Simulation summary

O2* → 2 O* on Cp-precovered Rh(111) (1.3 Cp/nm²), 1.57 nm² cell; rev-vdW-DF2 (remark: this method missed its lab check on clean surfaces' barriers; any barrier to entering the layer is left out); TS energy vs. gas-phase reactant -1.78 eV
wurtzite AlN with Ca on 8.33% of the cation sites and V on 4.17% of the cation sites, stress-free, one quasi-random Al42Ca4V2N48 cell, uniform polarization reversal through the layered hexagonal structure; r2SCAN (remark: the same calculation in r2SCAN+rVV10 missed its lab check; real films switch at far lower fields); intrinsic switching field from the maximum slope of the energy path, forward 27.0 MV/cm; intrinsic coercive field from the maximum slope of the switching path, backward 26.5 MV/cm
diamond cubic Si in Fd-3m, Au on Si's site next to interstitial H, charge +1, spin 1/2, about C1 symmetry, nucleus: Si with 4 Si at 2.35 to 2.36 Å, 3.8 Å from the atom with the most spin; DD-PBE0 on HSE06 geometries; site spin magnetisation (Voronoi-cell integration) 0.032 electrons
interstitial O in amorphous InGaZnO4 of low density (5.24 g/cm³), at a site where it rests at charge 0 as a peroxide ion, with O bonded to Zn at 2.11 Å, In at 2.21 Å, and O bonded to Ga at 1.90 Å, In at 2.25 Å, Fermi level at the conduction band minimum, against ½O2; DD-PBE0 (remark: a learned potential made the glass; not checked against measurements, and a related check on crystals missed; a single hole may be bound too weakly; one site in one model); formation energy of the defect in the -1 charge state -0.39 eV
the gas-phase reaction BH3(SMe2) → BH3 + Me2S; ωB97M-V//PBE0-D3(BJ) (remark: this method missed its lab check); enthalpy of bond dissociation at 298 K 107.7 kJ mol⁻¹; Gibbs free energy of reaction at 298 K and 1 bar 65 kJ mol⁻¹; Gibbs free energy of reaction at 500 K and 1 bar 36 kJ mol⁻¹; Gibbs free energy of reaction at 700 K and 1 bar 8 kJ mol⁻¹
TeCl⁺ + NH2 + 2e⁻ channel in electron ionization of gas-phase TeCl(NH2); ωB97M-V//ωB97X-D3(BJ) (remark: not checked against measurements); 0 K thermochemical limit for the reaction 11.22 eV
aqueous equilibrium [Ag(CN)2]⁻ + CN⁻ ⇌ [Ag(CN)3]²⁻, ligand, in any protonation state: cyanide; DLPNO-CCSD(T)/CBS//B3LYP-D4 plus ωB97M-V/SMD solvation with no outer waters (remark: the same calculation in ωB97M-V/SMD missed its lab check; the method's mean absolute error on like measurements is 9.5 log units); base-10 logarithm of the binding constant K at 25 °C 0.5
hydroxylated ZrO2(-111) in the monoclinic phase, with 4.5 bridging OH/nm², reaction O-H* + Hf(MeCp)2Me(OMe) → O-Hf(MeCp)2Me* + MeOH (Hf(MeCp)2Me(OMe) = methoxo(methyl)bis(methylcyclopentadienyl)hafnium), 1.33 nm² cell, gas at 10 Pa; transition-state theory on optB88-vdW//r²SCAN+rVV10 (remark: r2SCAN+rVV10 missed its lab check on sticking probabilities; a lower path may exist; includes a rearrangement of the surface); Arrhenius activation energy E_a with the adsorbed state as initial state, T = 250 °C 0.52 eV; decadic logarithm of the rate coefficient in s⁻¹ for reaction out of the adsorbed state at 250 °C 8.6
the reaction AlH(CH3)2Cl* + Ti(CH3)Cl2* → Al(CH3)2Cl* + TiH(CH3)Cl2* on Al-terminated Al3Ti(110); harmonic transition-state theory on rev-vdW-DF2 (remark: this method missed its lab check on barriers; an adsorbate has partly split; the program warned about an electronic state; only an estimate, as no saddle converged); lg(k_rev/s⁻¹) at 300 °C, site-normalised, unit coverages 1.4
5-layer stack of MoS2 in AbA BcB CbC BaB AbA stacking, sites lettered from the bottom, anions in capitals; LDA (remark: not checked against measurements); a (fixed at the monolayer value) 3.120 angstrom; change in electrostatic potential from the bottom vacuum to the top vacuum -166.4 mV; out-of-plane dipole moment per unit area P_2D (positive upward) -1.473 pC/m
gaseous MoF5Cl⁻, doublet, anion of: chloropentafluoromolybdenum; ωB97X-D3(BJ); max. Hirshfeld spin on any one F atom 0.06; Hirshfeld ρ_s(Cl) 0.04
entrance-channel complex of the gas-phase C6H5NH2 + c-(OSiH2OSiH2) → C6H5NHSiH2OSiH2OH reaction, singlet; second reactant: a molecular model of a siloxane ring of two Si; surface modeled: silica; ωB97X-D3(BJ); relative entropy at 298 K and 1 bar (vs. separated reactants) -163.2 J/(mol K); Hirshfeld charge of the first reactant fragment 0.27 e
CoSi2 in #225, Fe on the Si site (Fe_Si); PBEsol; μ_Fe of the defect atom (local, > 0 if aligned with the cell moment) 1.76 μ_B
AlN(10-10), with one F on each top Al and one H on each top N, etch step *NH + HF(g) → F (on 1 Al) + *NH-H (HF splitting its H-F bond), 0.93 nm² cell; r²SCAN+rVV10 (remark: charges from the smooth valence density); partial charge (Bader) on the reacting aluminum at the transition state 2.47 e; partial charge (Bader) on the reacting nitrogen at the transition state -1.99 e; partial charge (Bader) on the reacting fluorine at the transition state -0.81 e; partial charge (Bader) on the reacting hydrogen at the transition state 0.59 e
neutral Cu atom interacting with a neutral Ba atom in vacuum, lowest electronic state found; scalar-relativistic r²SCAN; E(HOMO) at a distance of 0.7 Å -2.46 eV; E(HOMO) at a distance of 0.8 Å -2.49 eV; E(HOMO) at a distance of 0.9 Å -2.45 eV; E(HOMO) at a distance of 1 Å -2.56 eV; E(HOMO) at a distance of 1.1 Å -2.67 eV; E(HOMO) at a distance of 1.2 Å -2.74 eV
Br⁻ + Ir(CO)2⁺ ion-pair channel of gas-phase IrBr(CO)2 under electron impact; ωB97M-V//ωB97X-D3(BJ) (remark: not checked against measurements; a ground state's spin is unsure); 0 K thermochemical limit for the reaction 8.42 eV
loss of one H atom from adsorbed CHCHCHCH(C)O to the Mo(111) surface, leaving CHCCHCH(C)O* and H*; optB88-vdW//rev-vdW-DF2 (remark: the same calculation in rev-vdW-DF2 missed its lab check); reaction barrier measured from the adsorbed reactant 0.92 eV
isolated Ir adatom on Ir(110); PBEsol (remark: the same calculation in r2SCAN+rVV10 missed its lab check on metal adatoms); E_b of the adatom relative to the free atom (negative = bound) -7.646 eV
gaseous 3-hexyne, C atom (bonded to 2 C; one of 2 alike), isolated molecule; r²SCAN ΔSCF on r²SCAN+rVV10 geometries; C 1s core-electron binding energy (CEBE) relative to vacuum after calibration to a single measured line 289.80 eV; C 1s binding energy shift relative to C bonded to 4 H in gas-phase CH4 -1.04 eV; C 1s BE shift, initial-state part (reference: C bonded to 4 H in gas-phase CH4) 0.12 eV; C 1s BE shift due to final-state effects, referenced to C with 4 bonded H neighbors in CH4 vapor -1.16 eV
bilayer of GaSe-type Ga2SSe (Se-Ga-Ga-S from the bottom) on H-MoTe2 in AbA CbbC stacking, sites lettered from the bottom, anions in capitals, strained to a common lattice; HSE06-D3(BJ) on r²SCAN+rVV10 geometries (remark: not checked against measurements); change in electrostatic potential from the bottom vacuum to the top vacuum -156.6 mV
gas-phase dissociation SiCl3(OMe) → SiCl3 + OCH3; CCSD(T)//ωB97X-D3(BJ) (remark: not checked against measurements); bond dissociation energy at 0 K 5.13 eV
AlClI2 adsorbed on Al-terminated γ-TiAl(110); r²SCAN+rVV10//rev-vdW-DF2 (remark: the same calculation in rev-vdW-DF2 missed its lab check on binding energies; the slab's lower magnetic state isn't used); harmonic free energy of adsorption at 10 Pa and 200 °C -0.98 eV; harmonic free energy of adsorption at 10 Pa and 300 °C -0.71 eV; harmonic free energy of adsorption at 10 Pa and 400 °C -0.44 eV
adsorbed CH3Cl on the Ru/Si-terminated (110) surface of CsCl-type RuSi; optB88-vdW//rev-vdW-DF2 (remark: the same calculation in rev-vdW-DF2 missed its lab check on binding energies); harmonic free energy of adsorption at 10 Pa and 200 °C 0.61 eV; harmonic free energy of adsorption at 10 Pa and 300 °C 0.82 eV; harmonic free energy of adsorption at 10 Pa and 400 °C 1.03 eV
amorphous Si3N4 film surface with NH2 and NH site densities of 4.3 and 4.3 nm⁻², respectively, reaction Ru(tmm)(CO)3 → Ru(tmm)(CO)2* + CO (Ru(tmm)(CO)3 = tricarbonyl(trimethylenemethane)ruthenium) at a full inhibitor layer of butyltrihydroxysilane (bound by Si(nBu)(OH)3 + NH2* → SiC4H11O3* + NH3; 3.4 per nm²), less one molecule per cell,, 1.16 nm² cell; rev-vdW-DF2//r²SCAN+rVV10 (remark: not checked against measurements; its edge-sharing tetrahedra may be unusually reactive; one patch of a glass that a learned potential made; the reference layer relaxed to a lower form; the slab has a lower form); transition-state energy relative to the separated reactants 1.64 eV; activation barrier relative to the adsorbed state 2.28 eV; E_TS(inhibited) − E_TS(uninhibited), each at its best site 0.66 eV; energy of the adsorbed products relative to the separated reactants 1.20 eV; overall reaction energy, separated reactants to separated products 1.21 eV